Calculated properties

orthorhombic ZrMnAs (space group Pnma), (101) surface by r2SCAN+rVV10 => work function 3.71 eV
monoclinic TaPt<sub>3</sub> (space group P2<sub>1</sub>/m), (10-1) surface by r2SCAN meta-GGA => work function 4.94 eV
trigonal GeSb<sub>4</sub>Se<sub>4</sub> (space group P-3m1) by r2SCAN+D4 => theoretical band gap 0.00 eV
triclinic SrWN<sub>3</sub> (space group P1) by r2SCAN+rVV10 => magnetic moment 0.00 μB per atom